r²SCAN gives AlNb3C2 in P6_3/mmc a theoretical density of 6.789 g cm⁻³, a mean NN distance of 2.306 Å, a lattice parameter a of 3.114 Å, a c of 19.20 Å and a first-shell ⟨d⟩ at the Nb site of 2.208 Å. r²SCAN gives Ga4CdSb4Te in R3m a theoretical density of 5.569 g cm⁻³, a mean NN distance of 2.673 Å, a lattice parameter a of 4.374 Å, a c of 54.31 Å and a mean Sb-site bond distance (CN = 4) of 2.674 Å. r²SCAN gives half-Heusler PtHfGe in F-43m (+1.2% [001] uniaxial strain) a theoretical density of 12.78 g cm⁻³, a mean NN distance of 2.661 Å, a distance from platinum to the closest atom in its first coordination shell of 2.661 Å, a distance from Pt to its farthest first-shell neighbor of 2.661 Å and an average strain perpendicular to the loading direction of -0.436 %. r²SCAN gives CuZnYSi2 in I-4m2 a theoretical density of 5.593 g cm⁻³, a mean NN distance of 2.513 Å, a lattice parameter a of 4.013 Å, a c of 10.10 Å and a mean Zn-site bond distance (CN = 4) of 2.427 Å. r²SCAN predicts that Cu2CaP2 in I4/mmm has a theoretical density of 4.898 g cm⁻³, a mean NN distance of 2.482 Å, a lattice parameter a of 4.000 Å, a c of 9.707 Å and a mean Cu-site bond distance (CN = 4) of 2.372 Å. r²SCAN gives YAl2InO6 in R-3 a theoretical density of 4.849 g cm⁻³, a mean NN distance of 1.936 Å, a lattice parameter a of 5.226 Å, a c of 15.36 Å and a mean In-site bond distance (CN = 6) of 2.179 Å. r²SCAN gives PdNi in R-3m a theoretical density of 10.56 g cm⁻³, a mean NN distance of 2.508 Å, a lattice parameter a of 2.667 Å, a c of 25.27 Å and a mean Pd-site bond distance (CN = 12) of 2.691 Å. r²SCAN gives Cu8Cr in I4/mmm a theoretical density of 8.695 g cm⁻³, a mean NN distance of 2.518 Å, a lattice parameter a of 7.660 Å, a c of 3.648 Å and a mean Cu-site bond distance (CN = 12) of 2.559 Å.